| Crystal | Space group | System | experiment | Theory | Remark | Result |
|---|---|---|---|---|---|---|
| CdBeSeTe | #156 | - | - | PBEsol | without LO-TO splitting | highest-frequency Γ mode without LO–TO splitting 526 cm⁻¹ |
| lithium thioantimonate | #215 | - | - | r2SCAN | without LO-TO splitting | highest-frequency Γ mode without LO–TO splitting 395 cm⁻¹ |
| Sr2InO3H | I4mm | - | - | r2SCAN | - | conduction-band effective mass 0.51 m_e |
| CaCl2 | P42/mnm | - | CaCl2 (Pnnm): band gap = 10.5 eV (single crystal, XPS and quantum yield) | HSE06@PBE | - | calculated E_gap 6.99 eV |
| Au-In-Pd compound Au4InPd7 | #215 | - | - | SevenNet-0 (machine-learned potential) | - | average volume per atom 20.2 A^3/atom |
| Mg3Zn3S2Te4 | #1 | - | - | HISS | - | calculated E_gap 2.55 eV |
| PtPd3Ge2Si2 | Amm2 | - | - | LAK | doubtful: it includes the strain energy of another functional's geometry | ΔEf -0.28 eV/atom |
| CdIn2S4 | I-42m | on the lattice of CdIn2Se4 | - | r2SCAN | - | mean nearest-neighbour distance 2.532 angstrom; mean distance d_avg of the 3 nearest atoms from the S site 2.545 angstrom |
| AlB2-type vanadium diboride | - | - | density = 5.1 g/cm³ (hexagonal, theoretical density), a = 2.998, c = 3.055 Å (C32 (AlB2 type)) | r2SCAN | - | mass density 5.181 g/cm3; mean nearest-neighbour distance 1.912 angstrom; unit-cell parameter a 2.985 angstrom; c-axis lattice parameter 3.014 angstrom; average distance d_avg from V to the 12 nearest atoms 2.289 angstrom |
| bismuth oxyselenide | #139 | - | - | HSE06 | - | calculated E_gap 1.13 eV |
| In10PN | #10 | using the Y10PN cell parameters | - | HSE06 | - | calculated E_gap 0.00 eV |
| LaTaGe (lanthanum tantalum germanide) | #129 | using the LaZrGe cell parameters | - | r2SCAN | - | ρλ product along [001] 45.76 10⁻¹⁶ Ω m² |
| B20 nickel monosilicide | - | uniaxially strained by -1.2% along [001] | unstrained NiSi (B31 (MnP type), Pnma): density = 5.86 g/cm³ | r2SCAN | - | mass density 6.486 g/cm3; mean nearest-neighbour distance 2.334 angstrom; shortest Ni–neighbor distance in the first coordination shell 2.334 angstrom; longest center-to-vertex distance in the Ni coordination polyhedron 2.423 angstrom; strain averaged over the two transverse directions 0.527 % |
| Cd4ZnTe5 (cadmium zinc telluride) | #44 | - | - | PBEsol | - | bulk modulus K 43 GPa |
| CeCuOSe | #129 | - | - | PBEsol | - | N(E) within ~0.2 eV of EF 1.553 states/eV per atom; spin polarization ratio near the Fermi energy 97.26 %; G_Hill 39.50 GPa; E_VRH 102.7 GPa; C11 169.2 GPa; C12 49.25 GPa |
| fluorine | #69 | P = 3 GPa | - | rVV10 | - | lowest optical-branch frequency at the BZ center (negative for an imaginary mode) -69.46 cm⁻¹ |
| CsY2TlSe4 (cesium yttrium thallium selenide) | #187 | uniaxially strained by +1% along [0001] | - | r2SCAN | - | strain averaged over the two transverse directions -0.242 % |
| Mg-Zr-Ni compound MgZrNi4 | #216 | - | - | LAK | - | N(E) within ~0.2 eV of EF 0.633 states/eV per atom |
| Ba-Zn-Ga compound BaZn3Ga | #107 | - | - | PET-OMAD-S (machine-learned potential) | - | ΔEf -0.26 eV/atom |
| Pb2CdSn3S6 (lead cadmium tin sulfide) | #12 | - | - | SevenNet-l3i5 (machine-learned potential) | without LO-TO splitting | highest-frequency Γ mode without LO–TO splitting 245 cm⁻¹ |
| calcium monophosphide | #12 | - | - | PET-OMat-S (machine-learned potential) | - | average volume per atom 22.7 A^3/atom |
| W2AlC | P63/mmc | - | - | PET-OMat-S (machine-learned potential) | - | lowest optical-branch frequency at the BZ center (negative for an imaginary mode) 48.25 cm⁻¹ |
| vanadium | #70 | - | - | r2SCAN | - | N(E) within ~0.2 eV of EF 1.235 states/eV per atom; average vF 4.027 10⁵ m/s |
| Zn-Cu compound ZnCu5 | #123 | - | - | PBEsol | - | N(E) within ~0.2 eV of EF 0.301 states/eV per atom; direction-averaged Drude plasma frequency 8.334 eV; in-plane Drude plasma frequency 8.398 eV; unscreened plasma frequency along c 8.205 eV; ⟨ρλ⟩ (orientational average) 7.485 10⁻¹⁶ Ω m²; resistivity–mean free path product in the basal plane 7.158 10⁻¹⁶ Ω m² |